monoclinic ZnSrTeO5 (C2/c, No. 15) by r2SCAN (remark: without LO-TO splitting) → top zone-centre optical mode 792 cm^-1
monoclinic Ag2SO3 (silver sulfite) (P2_1/c, No. 14) by r2SCAN (remark: without LO-TO splitting) → top zone-centre optical mode 1007 cm^-1
Sr3TiGe2O9 (P-3m1) by r2SCAN (remark: without LO-TO splitting) → top zone-centre optical mode 823 cm^-1
K4Cu2SbAs (Amm2) by r2SCAN+rVV10 (remark: without LO-TO splitting) → top zone-centre optical mode 279 cm^-1
monoclinic Cr2MnZnF8 (C2/m, No. 12) by r2SCAN+U (remark: without LO-TO splitting) → top zone-centre optical mode 521 cm^-1
monoclinic V2SrO2F8 (C2/m, No. 12) by r2SCAN+rVV10 (remark: has imaginary modes; without LO-TO splitting) → top zone-centre optical mode 1116 cm^-1
Sc11Nb3O24 (P1) by r2SCAN (remark: without LO-TO splitting) → top zone-centre optical mode 807 cm^-1
rhombohedral SmKTe2 (R-3m, No. 166) by r2SCAN+rVV10 (remark: without LO-TO splitting) → top zone-centre optical mode 152 cm^-1
YWN3 (R3c) by r2SCAN (remark: without LO-TO splitting) → top zone-centre optical mode 984 cm^-1
trigonal RuMgK2H6 (P-3m1, No. 164) by r2SCAN (remark: without LO-TO splitting) → top zone-centre optical mode 1724 cm^-1
HfFeRuGe (F-43m) by r2SCAN (remark: without LO-TO splitting) → top zone-centre optical mode 254 cm^-1
Zn2Ta2O7 (C2/c) by r2SCAN (remark: has imaginary modes; without LO-TO splitting) → top zone-centre optical mode 925 cm^-1
PaTiI6 (P-31m) by r2SCAN+U+rVV10 (remark: without LO-TO splitting) → top zone-centre optical mode 201 cm^-1
tetragonal AgAlSe2 (silver aluminium selenide) (P-4m2, No. 115) by r2SCAN+rVV10 (remark: without LO-TO splitting) → top zone-centre optical mode 400 cm^-1
tetragonal Au2SrSi2 (I4/mmm, No. 139) by r2SCAN (remark: without LO-TO splitting) → top zone-centre optical mode 385 cm^-1
tetragonal Bi2Ni4Ti3Sb2 (I-42m, No. 121) by r2SCAN (remark: without LO-TO splitting) → top zone-centre optical mode 274 cm^-1